{"formula": "amorphous-phase Hf2Si2O5N2", "case": "reaction Si-N + HCl → Si-Cl + H-N of one molecule with one Si-N bond, product end of the path, representative 1.7 Å Si–N bond, Si with 2 O and 2 N, departing N with 3 Si at 122° and 123° to the bond", "xc": "r²SCAN+rVV10", "remark": "a learned potential made the glass; other bonds change too; the molecule splits at another bond first", "distance between the attacked Si and the leaving N [Å]": 3.98, "r(Si_attacked–Cl_molecule) [Å]": 2.10, "separation between the incoming molecule's Cl and the transferred H [Å]": 1.87, "d(N_leaving–H_transferred) [Å]": 1.03}
{"formula": "hydrogenated amorphous silicon carbonitride (SiCN:H) with 21% H (modelled as Si46N32C26H28)", "case": "reaction Si-N + HCl → Si-Cl + H-N of one molecule with one Si-N bond, at one 1.71 Å bond picked for a low transition state and as typical, with the attacked Si bonded to 1 H and 3 N, and the leaving N to 1 H and 2 Si at angles of 92° and 131° to the bond, with the molecule beside it, before it reacts", "xc": "r²SCAN+rVV10", "remark": "the glass is a bond-switching model", "distance between the attacked Si and the leaving N [Å]": 1.71, "r(Si_attacked–Cl_molecule) [Å]": 3.85, "separation between the incoming molecule's Cl and the transferred H [Å]": 1.36, "d(N_leaving–H_transferred) [Å]": 4.42}